Relaxed structures from a DFT study of atomic I adsorbed on Si-terminated C54-TiSi2(111) precovered with 4.4 CH3CH(CH3)O per nm²

They can include metastable forms and reference structures, such as a clean host or a free molecule. Learned potentials proposed many of the starting structures, and made any amorphous part.

A slab (C18H42IO6Si48Ti24), relaxed in rev-vdW-DF2 with the first 30 atoms held:
139
Lattice="11.8869 0 0 -3.2621 11.4608 0 0 0 25" pbc="T T F"
Si 0.07 2.651 6
Si 6.014 2.651 6
Si 2.945 6.471 6
Si 8.889 6.471 6
Si -0.123 10.292 6
Si 5.82 10.292 6
Si 3.042 1.896 6.934
Si 8.986 1.896 6.934
Si -0.026 5.716 6.934
Si 5.917 5.716 6.934
Si 2.849 9.536 6.934
Si 8.792 9.536 6.934
Ti 5.072 0.384 7.256
Ti 11.016 0.384 7.256
Ti 2.004 4.204 7.256
Ti 7.947 4.204 7.256
Ti -1.065 8.024 7.256
Ti 4.879 8.024 7.256
Ti -0.968 3.448 8.19
Ti 4.975 3.448 8.19
Ti 1.907 7.269 8.19
Ti 7.85 7.269 8.19
Ti -1.162 11.089 8.19
Ti 4.782 11.089 8.19
Si 1.062 1.936 8.512
Si 7.005 1.936 8.512
Si 3.937 5.757 8.512
Si 9.88 5.757 8.512
Si 0.868 9.577 8.512
Si 6.812 9.577 8.512
Si 0.905 5.027 9.446
Si 6.862 5.018 9.448
Si -2.11 8.859 9.448
Si 3.832 8.862 9.441
Si 3.978 1.203 9.46
Si 9.933 1.188 9.455
Si 8.887 3.446 9.715
Si 2.908 3.469 9.715
Si -0.145 7.275 9.698
Si 5.799 7.266 9.693
Si 2.726 11.09 9.744
Si 8.666 11.083 9.747
Si 5.907 2.708 10.537
Si 2.83 6.504 10.536
Si 8.773 6.481 10.524
Si -0.076 2.7 10.58
Si 5.736 10.348 10.7
Si -0.205 10.371 10.704
Ti 1.807 8.78 11.03
Ti 1.942 1.216 11.114
Ti 7.904 1.208 11.111
Ti -1.064 4.987 11.128
Ti 4.881 4.99 11.095
Ti 7.765 8.771 11.056
Ti 4.784 8.055 11.848
Ti 7.84 4.218 11.873
Ti -1.132 8.074 11.872
Ti 10.87 0.334 11.988
Ti 4.969 0.352 11.989
Ti 1.926 4.182 11.986
Si 3.989 2.684 12.145
Si 9.894 2.709 12.239
Si 0.842 6.53 12.199
Si 6.717 6.503 12.224
Si 3.767 10.342 12.193
Si -2.174 10.361 12.2
Si 3.145 6.434 12.921
Si 9.05 6.458 12.876
Si 0.289 2.491 13.142
Si 6.296 2.485 13.057
Si 6.039 9.309 13.551
Si 0.089 9.438 13.562
O 6.763 10.851 13.758
O 0.82 10.976 13.764
H 10.416 1.113 14.726
H 4.596 1.227 14.739
O 6.463 2.429 14.734
H -1.16 4.551 14.689
O 0.428 2.349 14.819
H 8.53 4.149 14.84
I 3.1 4.372 14.811
H 5.511 6.811 14.924
H -0.385 6.968 15.016
C 10.149 0.104 15.06
C 4.269 0.233 15.069
O 6.239 8.754 15.099
O 0.237 8.94 15.131
H 8.056 0.654 15.176
H 2.193 0.851 15.19
H 6.086 4.404 15.247
H 2.97 10.817 15.195
H -2.95 10.917 15.25
H 0.37 4.996 15.485
H 3.608 8.301 15.524
H -2.377 8.366 15.498
C -0.568 4.442 15.61
C 6.622 3.527 15.657
C 5.651 7.586 15.704
C 8.826 0.173 15.793
C 2.966 0.391 15.819
C 8.094 3.857 15.808
C -0.306 7.772 15.771
C -0.264 2.986 15.908
C 8.03 10.985 15.866
C 2.127 11.05 15.86
H 10.666 2.451 16.052
H 5.224 10.644 16.117
H 8.64 2.98 16.182
H -0.657 10.899 16.226
H 7.588 6.827 16.284
C 4.299 7.94 16.301
C -1.693 8.082 16.311
H 7.777 9.993 16.253
H -1.138 4.883 16.441
H 1.633 7.073 16.441
H 1.799 10.131 16.357
H 8.24 4.686 16.515
H 5.748 0.305 16.613
H 11.509 0.192 16.713
H 8.963 0.79 16.695
H 3.147 1.079 16.661
H 3.855 7.048 16.767
C 6.63 7.087 16.751
H 9.782 7.194 16.814
H 4.937 2.851 16.85
C 0.668 7.372 16.869
C 5.993 3.125 16.983
H -1.651 8.903 17.044
H 1.483 3.421 17.124
H 4.405 8.719 17.073
C 0.554 2.837 17.186
H 6.226 6.199 17.257
H 0.817 1.788 17.375
H 6.533 2.269 17.417
H 0.273 6.529 17.453
H 6.809 7.867 17.509
H 0.83 8.219 17.553
H 6.045 3.959 17.7
H -0.034 3.206 18.041

A slab (C18H42IO6Si48Ti24), relaxed in rev-vdW-DF2 with the first 30 atoms held:
139
Lattice="11.8869 0 0 -3.2621 11.4608 0 0 0 25" pbc="T T F"
Si 0.07 2.651 6
Si 6.014 2.651 6
Si 2.945 6.471 6
Si 8.889 6.471 6
Si -0.123 10.292 6
Si 5.82 10.292 6
Si 3.042 1.896 6.934
Si 8.986 1.896 6.934
Si -0.026 5.716 6.934
Si 5.917 5.716 6.934
Si 2.849 9.536 6.934
Si 8.792 9.536 6.934
Ti 5.072 0.384 7.256
Ti 11.016 0.384 7.256
Ti 2.004 4.204 7.256
Ti 7.947 4.204 7.256
Ti -1.065 8.024 7.256
Ti 4.879 8.024 7.256
Ti -0.968 3.448 8.19
Ti 4.975 3.448 8.19
Ti 1.907 7.269 8.19
Ti 7.85 7.269 8.19
Ti -1.162 11.089 8.19
Ti 4.782 11.089 8.19
Si 1.062 1.936 8.512
Si 7.005 1.936 8.512
Si 3.937 5.757 8.512
Si 9.88 5.757 8.512
Si 0.868 9.577 8.512
Si 6.812 9.577 8.512
Si 4 1.2 9.445
Si 0.923 5.023 9.447
Si 6.838 5.026 9.445
Si -2.113 8.859 9.437
Si 3.825 8.852 9.44
Si 9.916 1.191 9.459
Si 2.937 3.451 9.737
Si 8.834 3.462 9.695
Si -0.147 7.271 9.684
Si 5.801 7.277 9.69
Si 2.727 11.078 9.744
Si 8.658 11.088 9.732
Si 2.821 6.463 10.525
Si 8.753 6.501 10.52
Si 0.012 2.749 10.563
Si 5.876 2.699 10.579
Si -0.177 10.339 10.697
Si 5.734 10.348 10.713
Ti 7.749 8.775 11.027
Ti 1.98 1.178 11.056
Ti 7.883 1.195 11.102
Ti -1.095 5.009 11.058
Ti 4.862 4.977 11.139
Ti 1.826 8.76 11.055
Ti -1.141 8.052 11.848
Ti 4.795 8.055 11.854
Ti 10.898 0.291 12.005
Ti 4.957 0.353 11.979
Ti 1.888 4.212 11.96
Ti 7.888 4.195 11.964
Si 9.897 2.643 12.071
Si -2.173 10.305 12.148
Si 3.945 2.693 12.232
Si 0.782 6.515 12.204
Si 6.766 6.521 12.2
Si 3.775 10.352 12.198
Si 0.392 2.231 12.874
Si 3.114 6.479 12.873
Si 9.076 6.471 12.885
Si 6.247 2.558 13.145
Si 0.062 9.348 13.573
Si 6.028 9.334 13.568
O 0.841 10.87 13.755
O 6.788 10.857 13.807
O 0.939 3.544 13.857
H 4.593 1.123 14.723
I 9.374 4.247 14.72
H 10.509 1.116 14.78
O 6.271 2.475 14.839
H 5.452 6.819 14.911
H 4.265 4.253 15.039
C 4.291 0.122 15.05
C 10.162 0.122 15.104
H 2.186 0.539 15.123
H 8.098 0.789 15.109
H 2.493 2.978 15.082
O 6.162 8.765 15.122
C 1.503 3.444 15.207
H 2.232 5.499 15.156
H -0.384 6.896 15.223
O 0.186 8.886 15.157
H 3.026 10.797 15.168
H 9.426 8.279 15.315
H 6.709 4.424 15.399
H -2.999 10.79 15.426
H 3.547 8.286 15.535
H 0.487 1.591 15.665
C 5.591 7.579 15.707
C 2.99 0.248 15.813
C 8.817 0.288 15.771
C 6.164 3.548 15.796
C 1.611 4.837 15.777
H 0.603 5.263 15.845
C 2.171 10.974 15.835
C -0.414 7.792 15.872
C 4.711 3.929 15.992
C 7.947 10.925 15.981
C 0.63 2.585 16.097
H 5.15 10.786 16.107
C -1.86 8.098 16.218
H -0.353 3.052 16.251
H 7.507 6.723 16.256
C 4.238 7.92 16.31
H 7.605 9.946 16.329
H 1.881 10.031 16.31
H -0.554 10.782 16.324
H 4.142 3.071 16.384
H 5.759 0.228 16.605
H 3.101 1.042 16.568
H 8.951 0.928 16.657
H 4.62 4.753 16.714
C 6.582 7.065 16.739
H 2.045 4.794 16.787
H 3.793 7.025 16.772
H 9.592 7.24 16.751
H 11.406 0.101 16.857
H 1.47 7.399 16.886
H -1.925 8.98 16.874
H 7.858 2.849 16.959
H 1.118 2.457 17.076
C 6.802 3.106 17.103
C 0.416 7.582 17.131
H 4.343 8.694 17.087
H 6.155 6.222 17.301
H 6.273 2.23 17.511
H 6.83 7.863 17.457
H 0.034 6.727 17.707
H 6.744 3.918 17.845
H 0.357 8.48 17.767

A slab (C18H42IO6Si48Ti24), relaxed in rev-vdW-DF2 with the first 30 atoms held:
139
Lattice="11.8869 0 0 -3.2621 11.4608 0 0 0 25" pbc="T T F"
Si 0.07 2.651 6
Si 6.014 2.651 6
Si 2.945 6.471 6
Si 8.889 6.471 6
Si -0.123 10.292 6
Si 5.82 10.292 6
Si 3.042 1.896 6.934
Si 8.986 1.896 6.934
Si -0.026 5.716 6.934
Si 5.917 5.716 6.934
Si 2.849 9.536 6.934
Si 8.792 9.536 6.934
Ti 5.072 0.384 7.256
Ti 11.016 0.384 7.256
Ti 2.004 4.204 7.256
Ti 7.947 4.204 7.256
Ti -1.065 8.024 7.256
Ti 4.879 8.024 7.256
Ti -0.968 3.448 8.19
Ti 4.975 3.448 8.19
Ti 1.907 7.269 8.19
Ti 7.85 7.269 8.19
Ti -1.162 11.089 8.19
Ti 4.782 11.089 8.19
Si 1.062 1.936 8.512
Si 7.005 1.936 8.512
Si 3.937 5.757 8.512
Si 9.88 5.757 8.512
Si 0.868 9.577 8.512
Si 6.812 9.577 8.512
Si 4.02 1.219 9.436
Si 9.965 1.212 9.444
Si 6.872 5.019 9.445
Si -2.169 8.845 9.447
Si 3.795 8.843 9.444
Si 0.903 5.011 9.451
Si 8.867 3.442 9.744
Si 2.909 3.45 9.731
Si -0.163 7.281 9.709
Si 5.807 7.273 9.732
Si 2.728 11.09 9.685
Si 8.675 11.096 9.694
Si -0.257 10.328 10.525
Si 5.694 10.279 10.53
Si 8.755 6.524 10.575
Si 2.867 6.556 10.557
Si -0.018 2.716 10.713
Si 5.948 2.694 10.694
Ti 1.997 1.143 11.027
Ti 7.961 1.119 11.06
Ti -1.117 5.029 11.112
Ti 4.849 5.004 11.062
Ti 1.785 8.827 11.064
Ti 7.741 8.803 11.132
Ti 4.983 0.401 11.844
Ti 10.947 0.426 11.868
Ti 1.885 4.132 11.995
Ti 7.816 4.153 11.974
Ti -1.127 8.011 11.977
Ti 4.785 8.029 11.967
Si 0.915 6.509 12.113
Si 3.957 2.67 12.152
Si 9.906 2.719 12.2
Si 6.857 6.511 12.212
Si 3.655 10.319 12.215
Si -2.228 10.351 12.201
Si 3.266 6.094 12.894
Si 0.081 10.257 12.906
Si 5.991 10.321 12.876
Si 9.14 6.303 13.126
Si 6.18 1.69 13.563
Si 0.227 1.768 13.596
O 6.954 3.212 13.745
O 1.012 3.285 13.784
O 4.083 7.204 13.932
H 7.416 4.943 14.661
H 1.549 5.001 14.694
H 7.771 8.427 14.664
O 9.277 6.173 14.807
I 0.055 8.248 14.843
C 7.082 3.964 15.019
H 5.01 4.559 14.992
H 3.129 8.688 15.011
H 2.358 10.706 15.016
O 6.293 1.206 15.146
C 1.203 4.025 15.065
H 8.337 10.798 15.087
O 0.319 1.313 15.185
H 3.177 3.178 15.246
H -0.866 4.671 15.16
C 3.794 7.834 15.226
H 5.588 9.057 15.171
H 9.096 3.257 15.312
H 3.636 0.678 15.41
H 9.584 0.719 15.492
H 9.293 8.824 15.501
C 8.339 8.293 15.596
C 5.741 4.14 15.7
C 5.687 0.057 15.767
C 11.652 0.153 15.831
C -0.094 4.243 15.812
H 2.171 6.491 15.76
C 5.119 8.284 15.796
C 2.304 3.38 15.881
C 8.167 3.364 15.889
C 8.589 6.825 15.886
H 5.797 7.422 15.852
H 7.609 6.322 16.01
H 5.359 3.198 16.11
C 3.117 6.861 16.17
C 4.29 0.4 16.25
C 10.251 0.462 16.329
H 1.967 2.44 16.33
H 7.867 2.388 16.284
H -0.461 3.318 16.274
H 3.782 6.018 16.397
H 7.766 8.741 16.421
H 5.861 4.853 16.531
H 4.344 10.897 16.549
H 0.097 4.98 16.609
H -1.574 10.934 16.567
H 8.367 4.042 16.73
H 2.611 4.067 16.683
H 4.982 8.688 16.81
H 0.588 10.986 16.751
H 6.575 11.043 16.845
C 3.329 11.095 16.912
H 4.323 1.234 16.97
H 10.267 1.302 17.042
C -2.552 11.238 16.962
H -1.559 7.196 17.13
H 2.881 7.382 17.112
C 9.38 6.641 17.177
H 9.607 5.583 17.363
H 2.937 10.185 17.392
H 0.852 0.639 17.634
H -2.959 10.406 17.552
H 6.642 0.431 17.672
H 8.792 7.025 18.025

A slab (C18H42O6Si48Ti24), relaxed in rev-vdW-DF2 with the first 30 atoms held:
138
Lattice="11.8869 0 0 -3.2621 11.4608 0 0 0 25" pbc="T T F"
Si 0.07 2.651 6
Si 6.014 2.651 6
Si 2.945 6.471 6
Si 8.889 6.471 6
Si -0.123 10.292 6
Si 5.82 10.292 6
Si 3.042 1.896 6.934
Si 8.986 1.896 6.934
Si -0.026 5.716 6.934
Si 5.917 5.716 6.934
Si 2.849 9.536 6.934
Si 8.792 9.536 6.934
Ti 5.072 0.384 7.256
Ti 11.016 0.384 7.256
Ti 2.004 4.204 7.256
Ti 7.947 4.204 7.256
Ti -1.065 8.024 7.256
Ti 4.879 8.024 7.256
Ti -0.968 3.448 8.19
Ti 4.975 3.448 8.19
Ti 1.907 7.269 8.19
Ti 7.85 7.269 8.19
Ti -1.162 11.089 8.19
Ti 4.782 11.089 8.19
Si 1.062 1.936 8.512
Si 7.005 1.936 8.512
Si 3.937 5.757 8.512
Si 9.88 5.757 8.512
Si 0.868 9.577 8.512
Si 6.812 9.577 8.512
Si 4.018 1.216 9.446
Si 9.966 1.213 9.447
Si 0.91 5.003 9.447
Si 6.863 5.017 9.444
Si 3.793 8.843 9.449
Si -2.156 8.834 9.456
Si 2.91 3.444 9.729
Si 8.867 3.444 9.738
Si -0.141 7.261 9.708
Si 5.796 7.274 9.721
Si 2.728 11.094 9.697
Si 8.673 11.093 9.705
Si 2.809 6.541 10.541
Si 8.738 6.519 10.543
Si -0.26 10.314 10.529
Si 5.697 10.293 10.54
Si -0.018 2.72 10.707
Si 5.943 2.71 10.692
Ti 2.004 1.147 11.075
Ti 7.957 1.135 11.076
Ti -1.115 5.043 11.114
Ti 4.831 5.021 11.065
Ti 1.773 8.821 11.076
Ti 7.733 8.803 11.114
Ti 4.985 0.42 11.868
Ti 10.941 0.439 11.883
Ti -1.16 8.045 11.876
Ti 4.79 8.042 11.946
Ti 1.877 4.158 11.977
Ti 7.824 4.173 11.965
Si 3.96 2.696 12.172
Si 9.904 2.727 12.208
Si 6.85 6.53 12.204
Si 0.868 6.559 12.209
Si -2.283 10.331 12.212
Si 3.661 10.328 12.186
Si 3.224 6.152 12.858
Si 0.061 10.237 12.885
Si 5.998 10.31 12.897
Si 9.162 6.262 13.011
Si 6.213 1.799 13.543
Si 0.225 1.848 13.586
O 6.945 3.341 13.762
O 1.022 3.362 13.782
O 4.046 7.261 13.899
H 7.977 8.568 14.549
H 1.672 5.039 14.69
H 7.359 5.101 14.655
O 9.552 6.378 14.658
H 3.416 9.032 14.728
C 7.067 4.108 15.025
H 2.442 10.799 14.966
O 6.308 1.314 15.136
C 1.29 4.076 15.06
H 4.981 4.664 15.053
C 3.69 8.026 15.092
H 8.33 10.911 15.121
O 0.295 1.428 15.19
H 3.211 3.104 15.168
H -0.73 4.84 15.224
H 1.621 7.359 15.176
H 3.673 0.704 15.347
H 9.108 3.453 15.288
H -2.355 9.009 15.303
H 5.758 8.583 15.373
H 9.56 0.816 15.466
C 8.589 8.461 15.458
C 5.734 0.139 15.731
C 5.736 4.245 15.734
C 11.628 0.28 15.848
C 2.39 3.386 15.841
C 0.029 4.349 15.848
C 8.881 7.007 15.759
C 2.51 7.412 15.823
C 8.185 3.544 15.879
H 7.919 6.485 15.935
C 4.948 8.099 15.939
H 5.384 3.284 16.128
C 4.313 0.412 16.192
H 2.757 6.404 16.189
H 5.273 7.085 16.217
C 10.215 0.581 16.318
H 7.915 2.563 16.284
H -0.382 3.435 16.293
H 8.046 8.914 16.3
H 2.022 2.49 16.351
H 4.385 10.973 16.523
H 2.792 4.084 16.594
H 5.861 4.939 16.581
H 0.629 10.959 16.64
H -1.596 11.129 16.639
H 8.383 4.231 16.716
H 0.288 5.047 16.662
H 2.259 8.037 16.695
H -1.166 7.363 16.835
H 6.541 11.164 16.84
H 4.767 8.674 16.857
C 3.374 11.194 16.884
H 4.293 1.21 16.952
H 10.208 1.432 17.018
C 9.752 6.864 17
C -2.594 11.4 17.006
H 9.941 5.811 17.243
H 2.974 10.305 17.394
H 6.7 0.551 17.619
H -2.99 10.559 17.594
H 0.765 0.809 17.675
H 9.258 7.339 17.862
